1. a-BN with sp² hybridization, one He atom, most stable site in a single supercell, center 2.9 Å from the nearest unperturbed host atom, shortest guest–host distance d(He–B) = 2.90 Å, static: r2SCAN+rVV10 (remark: the glass is a bond-switching model) harmonic wavenumber of the guest with the glass held still (highest mode) 170 cm-1, harmonic wavenumber of the guest with the glass held still (2nd highest mode) 130 cm-1, harmonic wavenumber of the guest with the glass held still (3rd highest mode) 80 cm-1
2. organosilicate glass (SiCOH) with one methyl group to each Si (modelled as Si22C22O33H66), one CO2 molecule, at one cell's bottleneck, centred 1.25 Å from the nearest atom of the undisturbed glass, closest contact O to H 2.51 Å, at the transition state: r2SCAN+rVV10 (remark: the glass is a bond-switching model; the gas only turns or shifts at the saddle; one of the path's saddles is unconfirmed, so the barrier may be too low) harmonic wavenumber of the guest with the glass held still (7th highest mode) 90 cm-1, harmonic wavenumber of the guest with the glass held still (8th highest mode) 80 cm-1
3. amorphous carbon-doped silicon oxide (SiCOH) with a methyl/Si molar ratio of one third (represented by Si30C10O55H30), one CO molecule, saddle point at a single cell's diffusion bottleneck, whose center is 1.69 Å from the closest atom of the guest-free glass, closest contact d(O–H) = 2.41 Å: r2SCAN+rVV10 (remark: the glass is a bond-switching model) harmonic wavenumber of the guest with the glass held still (highest mode) 2170 cm-1, harmonic wavenumber of the guest with the glass held still (2nd highest mode) 210 cm-1, harmonic wavenumber of the guest with the glass held still (3rd highest mode) 170 cm-1, harmonic wavenumber of the guest with the glass held still (4th highest mode) 140 cm-1, harmonic wavenumber of the guest with the glass held still (5th highest mode) 120 cm-1
4. densified amorphous SiO2, one triplet O2 molecule, at one cell's bottleneck, in a ring of 7 Si and 7 O atoms, centred 1.87 Å from the nearest atom of the undisturbed glass, closest contact O to O 2.36 Å, at the transition state: r2SCAN+rVV10 (remark: the glass is a bond-switching model; the search can miss sites where the gas takes an electron or reacts) harmonic wavenumber of the guest with the glass held still (highest mode) 1610 cm-1, harmonic wavenumber of the guest with the glass held still (2nd highest mode) 340 cm-1, harmonic wavenumber of the guest with the glass held still (3rd highest mode) 320 cm-1, harmonic wavenumber of the guest with the glass held still (4th highest mode) 270 cm-1, harmonic wavenumber of the guest with the glass held still (5th highest mode) 230 cm-1
5. amorphous ZrO2, one Kr atom, at one cell's bottleneck, in a ring of 5 Zr and 5 O atoms, centred 1.12 Å from the nearest atom of the undisturbed glass, closest contact Kr to O 2.48 Å, at the transition state: r2SCAN+rVV10 (remark: a learned potential made the glass; bonds of the glass change; one of the path's saddles is unconfirmed, so the barrier may be too low; a lower path may be missing) harmonic wavenumber of the guest with the glass held still (highest mode) 270 cm-1, harmonic wavenumber of the guest with the glass held still (2nd highest mode) 130 cm-1
6. F-doped silicon oxide (SiOF) with 7 at.% F (amorphous Si36F8O68 model), one He atom, most stable site in a single supercell, center 2.91 Å from the nearest unperturbed host atom, shortest guest–host distance d(He–O) = 2.92 Å, static: r2SCAN+rVV10 (remark: the glass is a bond-switching model) harmonic wavenumber of the guest with the glass held still (highest mode) 140 cm-1, harmonic wavenumber of the guest with the glass held still (2nd highest mode) 100 cm-1, harmonic wavenumber of the guest with the glass held still (3rd highest mode) 70 cm-1
7. amorphous Si4O5N2, one CH4 molecule, at one cell's lowest site, centred 2.63 Å from the nearest atom of the undisturbed glass, closest contact H to O 2.17 Å, at rest: r2SCAN+rVV10 (remark: a learned potential made the glass) harmonic wavenumber of the guest with the glass held still (13th highest mode) 190 cm-1, harmonic wavenumber of the guest with the glass held still (14th highest mode) 140 cm-1
8. amorphous SiOCN with 11 at.% H (Si40O40N18C10H14 model), one NO molecule, most stable site in a single supercell, center 2.82 Å from the nearest unperturbed host atom, shortest guest–host distance d(O–H) = 2.72 Å, static: r2SCAN+rVV10 (remark: the glass is a bond-switching model; the search can miss sites where the gas takes an electron or reacts) harmonic wavenumber of the guest with the glass held still (highest mode) 1980 cm-1, harmonic wavenumber of the guest with the glass held still (2nd highest mode) 130 cm-1, harmonic wavenumber of the guest with the glass held still (3rd highest mode) 80 cm-1, harmonic wavenumber of the guest with the glass held still (4th highest mode) 60 cm-1, harmonic wavenumber of the guest with the glass held still (5th highest mode) 50 cm-1
9. borophosphosilicate glass with three B and two P to 14 Si (modelled as Si28B6P4O75), one NH3 molecule, at one cell's lowest site, centred 2.18 Å from the nearest atom of the undisturbed glass, closest contact N to B 1.67 Å, at rest: r2SCAN+rVV10 (remark: the glass is a bond-switching model) harmonic wavenumber of the guest with the glass held still (highest mode) 3530 cm-1, harmonic wavenumber of the guest with the glass held still (2nd highest mode) 3480 cm-1, harmonic wavenumber of the guest with the glass held still (3rd highest mode) 3390 cm-1, harmonic wavenumber of the guest with the glass held still (4th highest mode) 1630 cm-1, harmonic wavenumber of the guest with the glass held still (5th highest mode) 1600 cm-1, harmonic wavenumber of the guest with the glass held still (6th highest mode) 1360 cm-1
10. amorphous SiOC (9 at.% C, no H, modeled as Si42C10O64), one H2O molecule, most stable site in a single supercell, center 2.11 Å from the nearest unperturbed host atom, shortest guest–host distance d(O–Si) = 1.85 Å, static: r2SCAN+rVV10 (remark: the glass is a bond-switching model; for the intact gas, which may also react with the glass) harmonic wavenumber of the guest with the glass held still (highest mode) 3660 cm-1, harmonic wavenumber of the guest with the glass held still (2nd highest mode) 3570 cm-1, harmonic wavenumber of the guest with the glass held still (3rd highest mode) 1550 cm-1, harmonic wavenumber of the guest with the glass held still (4th highest mode) 880 cm-1, harmonic wavenumber of the guest with the glass held still (5th highest mode) 600 cm-1, harmonic wavenumber of the guest with the glass held still (6th highest mode) 440 cm-1
11. porous organosilicate glass (SiCOH) with two methyl groups to three Si (modelled as Si27C18O45H54), one CH4 molecule, at one cell's bottleneck, centred 2.39 Å from the nearest atom of the undisturbed glass, closest contact H to O 2.29 Å, at the transition state: r2SCAN+rVV10 (remark: the glass is a bond-switching model; a lower path may be missing; the top is approximate, as no saddle converged) harmonic wavenumber of the guest with the glass held still (13th highest mode) 90 cm-1
12. PSG with a cation fraction P/(P + Si) of 1/9 (model Si32P4O74), one CO2 molecule, most stable site in a single supercell, center 2.64 Å from the nearest unperturbed host atom, shortest guest–host distance d(C–O) = 2.68 Å, static: r2SCAN+rVV10 (remark: the glass is a bond-switching model) harmonic wavenumber of the guest with the glass held still (highest mode) 2420 cm-1, harmonic wavenumber of the guest with the glass held still (2nd highest mode) 1360 cm-1, harmonic wavenumber of the guest with the glass held still (3rd highest mode) 630 cm-1, harmonic wavenumber of the guest with the glass held still (4th highest mode) 620 cm-1, harmonic wavenumber of the guest with the glass held still (5th highest mode) 190 cm-1, harmonic wavenumber of the guest with the glass held still (6th highest mode) 150 cm-1
13. glassy AlN, one Ne atom, transition state at the bottleneck of one cell, ring of 4 Al and 4 N atoms, centered 1.24 Å from the nearest atom of the unperturbed glass, shortest Ne–Al distance 1.94 Å: r2SCAN+rVV10 (remark: a learned potential made the glass; bonds of the glass change) harmonic wavenumber of the guest with the glass held still (highest mode) 480 cm-1, harmonic wavenumber of the guest with the glass held still (2nd highest mode) 340 cm-1
14. glassy TiO2, one H2O molecule, most stable site in a single supercell, center 1.9 Å from the nearest unperturbed host atom, shortest guest–host distance d(H–O) = 1.45 Å, static: r2SCAN+rVV10 (remark: a learned potential made the glass; for the intact gas, which may also react with the glass) harmonic wavenumber of the guest with the glass held still (highest mode) 3020 cm-1, harmonic wavenumber of the guest with the glass held still (2nd highest mode) 2710 cm-1, harmonic wavenumber of the guest with the glass held still (3rd highest mode) 1610 cm-1, harmonic wavenumber of the guest with the glass held still (4th highest mode) 1040 cm-1, harmonic wavenumber of the guest with the glass held still (5th highest mode) 950 cm-1, harmonic wavenumber of the guest with the glass held still (6th highest mode) 760 cm-1
15. a-SiC:H (42 at.% H, Si40C44H60), one CH4 molecule, at one cell's bottleneck, in a ring of 9 Si and 9 C atoms, centred 1.53 Å from the nearest atom of the undisturbed glass, closest contact H to H 1.67 Å, at the transition state: r2SCAN+rVV10 (remark: the glass is a bond-switching model) harmonic wavenumber of the guest with the glass held still (7th highest mode) 1360 cm-1, harmonic wavenumber of the guest with the glass held still (8th highest mode) 1340 cm-1, harmonic wavenumber of the guest with the glass held still (9th highest mode) 1300 cm-1, harmonic wavenumber of the guest with the glass held still (10th highest mode) 610 cm-1, harmonic wavenumber of the guest with the glass held still (11th highest mode) 490 cm-1, harmonic wavenumber of the guest with the glass held still (12th highest mode) 400 cm-1
16. amorphous HfO2, one Ar atom, at one cell's bottleneck, in a ring of 5 Hf and 5 O atoms, centred 1.35 Å from the nearest atom of the undisturbed glass, closest contact Ar to O 2.39 Å, at the transition state: r2SCAN+rVV10 (remark: a learned potential made the glass; bonds of the glass change; a lower path may be missing) harmonic wavenumber of the guest with the glass held still (highest mode) 370 cm-1, harmonic wavenumber of the guest with the glass held still (2nd highest mode) 260 cm-1
17. hydrogenated amorphous silicon carbonitride (SiCN:H) with 21% H (modelled as Si46N32C26H28), one NH3 molecule, at one cell's lowest site, centred 2.33 Å from the nearest atom of the undisturbed glass, closest contact N to H 2.18 Å, at rest: r2SCAN+rVV10 (remark: the glass is a bond-switching model; for the intact gas, which may also react with the glass) harmonic wavenumber of the guest with the glass held still (highest mode) 3530 cm-1, harmonic wavenumber of the guest with the glass held still (2nd highest mode) 3510 cm-1, harmonic wavenumber of the guest with the glass held still (3rd highest mode) 3410 cm-1, harmonic wavenumber of the guest with the glass held still (4th highest mode) 1640 cm-1, harmonic wavenumber of the guest with the glass held still (5th highest mode) 1630 cm-1, harmonic wavenumber of the guest with the glass held still (6th highest mode) 1110 cm-1
18. a-C:H (36 at.% H, C96H54), one N2 molecule, most stable site in a single supercell, center 2.15 Å from the nearest unperturbed host atom, shortest guest–host distance d(N–H) = 2.16 Å, static: r2SCAN+rVV10 (remark: the glass is a bond-switching model; for the intact gas, which may also react with the glass) harmonic wavenumber of the guest with the glass held still (highest mode) 2410 cm-1, harmonic wavenumber of the guest with the glass held still (2nd highest mode) 270 cm-1, harmonic wavenumber of the guest with the glass held still (3rd highest mode) 220 cm-1, harmonic wavenumber of the guest with the glass held still (4th highest mode) 190 cm-1, harmonic wavenumber of the guest with the glass held still (5th highest mode) 170 cm-1, harmonic wavenumber of the guest with the glass held still (6th highest mode) 80 cm-1
19. hydrogenated amorphous silicon carbon nitride (SiCN:H) with 39 at.% H (model composition Si36N22C28H54), one CO molecule, most stable site in a single supercell, center 2.96 Å from the nearest unperturbed host atom, shortest guest–host distance d(C–H) = 2.66 Å, static: r2SCAN+rVV10 (remark: the glass is a bond-switching model; for the intact gas, which may also react with the glass) harmonic wavenumber of the guest with the glass held still (highest mode) 2170 cm-1, harmonic wavenumber of the guest with the glass held still (2nd highest mode) 140 cm-1, harmonic wavenumber of the guest with the glass held still (3rd highest mode) 110 cm-1, harmonic wavenumber of the guest with the glass held still (4th highest mode) 60 cm-1, harmonic wavenumber of the guest with the glass held still (5th highest mode) 50 cm-1, harmonic wavenumber of the guest with the glass held still (6th highest mode) 40 cm-1
20. amorphous SiO2 with one OH group per six Si atoms (Si36O75H6 model), one Ne atom, most stable site in a single supercell, center 3.27 Å from the nearest unperturbed host atom, shortest guest–host distance d(Ne–O) = 3.27 Å, static: r2SCAN+rVV10 (remark: the glass is a bond-switching model) harmonic wavenumber of the guest with the glass held still (highest mode) 50 cm-1
21. organosilicate glass (SiCOH) with 25% of the bridging O atoms replaced by CH2 (Si32C16O48H32 supercell), one NO molecule, at one cell's bottleneck, in a ring of 8 Si, 2 C and 6 O atoms, centred 1.35 Å from the nearest atom of the undisturbed glass, closest contact O to H 2.33 Å, at the transition state: r2SCAN+rVV10 (remark: the glass is a bond-switching model; the search can miss sites where the gas takes an electron or reacts) harmonic wavenumber of the guest with the glass held still (highest mode) 1940 cm-1, harmonic wavenumber of the guest with the glass held still (2nd highest mode) 280 cm-1, harmonic wavenumber of the guest with the glass held still (3rd highest mode) 210 cm-1, harmonic wavenumber of the guest with the glass held still (4th highest mode) 160 cm-1, harmonic wavenumber of the guest with the glass held still (5th highest mode) 110 cm-1
22. H12Si108 model of a-Si:H with 10% H, one CH4 molecule, at one cell's bottleneck, in a ring of 11 Si atoms, centred 2.05 Å from the nearest atom of the undisturbed glass, closest contact H to Si 1.78 Å, at the transition state: r2SCAN+rVV10 (remark: a learned potential made the glass; bonds of the glass change; a lower path may be missing) harmonic wavenumber of the guest with the glass held still (7th highest mode) 1330 cm-1, harmonic wavenumber of the guest with the glass held still (8th highest mode) 1210 cm-1, harmonic wavenumber of the guest with the glass held still (9th highest mode) 1170 cm-1, harmonic wavenumber of the guest with the glass held still (10th highest mode) 700 cm-1, harmonic wavenumber of the guest with the glass held still (11th highest mode) 570 cm-1, harmonic wavenumber of the guest with the glass held still (12th highest mode) 430 cm-1
23. Si-rich hydrogenated amorphous silicon nitride (a-SiN:H, 13 at.% H, Si52N56H16 supercell), one H2O molecule, static, min.-energy site, 1 cell, d(center–nearest atom) = 1.98 Å in pristine glass, min. contact d(H···H) = 1.79 Å: r2SCAN+rVV10 (remark: the glass is a bond-switching model; for the intact gas, which may also react with the glass) harmonic wavenumber of the guest with the glass held still (7th highest mode) 290 cm-1, harmonic wavenumber of the guest with the glass held still (8th highest mode) 210 cm-1, harmonic wavenumber of the guest with the glass held still (9th highest mode) 150 cm-1
24. glassy ZrSiO4, one He atom, most stable site in a single supercell, center 2.78 Å from the nearest unperturbed host atom, shortest guest–host distance d(He–O) = 2.79 Å, static: r2SCAN+rVV10 (remark: a learned potential made the glass) harmonic wavenumber of the guest with the glass held still (highest mode) 170 cm-1, harmonic wavenumber of the guest with the glass held still (2nd highest mode) 90 cm-1